Simulation summary

r2SCAN meta-GGA gives cerium yttrium protactinium oxide (CeYPaO$_6$) (Cmmm) an elastic shear modulus of 87 GPa and an elastic modulus of 228 GPa.

r2SCAN+U gives lithium chromium oxide (Li$_2$CrO$_3$) (Fddd) an elastic shear modulus of 87 GPa and an elastic modulus of 214 GPa.

r2SCAN meta-GGA gives sodium radium phosphide (NaRaP) (Pnma) an elastic shear modulus of 20 GPa and an elastic modulus of 49 GPa.

r2SCAN+rVV10 predicts that B$_6$As (Cmce) has an elastic shear modulus of 147 GPa and an elastic modulus of 346 GPa.

GGA-PBEsol predicts that manganese iron carbide (MnFeC) (P6$_3$mc) has an elastic shear modulus of 200 GPa and an elastic modulus of 503 GPa.

r2SCAN meta-GGA predicts that intermetallic Mg$_4$HfPd$_{15}$ (P4/mmm) has an elastic shear modulus of 47 GPa and an elastic modulus of 128 GPa.

r2SCAN meta-GGA gives intermetallic V$_3$Mn$_4$Ga (Im$\bar{3}$m) an elastic shear modulus of 80 GPa and an elastic modulus of 190 GPa.

r2SCAN meta-GGA gives intermetallic Mg$_2$PdPt (P4/mmm) an elastic shear modulus of 57 GPa and an elastic modulus of 149 GPa.

r2SCAN+U gives barium manganese fluoride (Ba$_2$Mn$_2$F$_{11}$) (P3$_2$) an elastic shear modulus of 20 GPa and an elastic modulus of 51 GPa.

r2SCAN meta-GGA gives AuBe (P213) an elastic shear modulus of 49 GPa and an elastic modulus of 134 GPa.

GGA-PBEsol predicts that YTh$_3$Cr$_8$Al$_6$C$_6$ (Cm) has an elastic shear modulus of 93 GPa and an elastic modulus of 228 GPa.

r2SCAN meta-GGA gives Nb$_2$BN (Cmcm) an elastic shear modulus of 187.4 GPa and an elastic modulus of 465 GPa.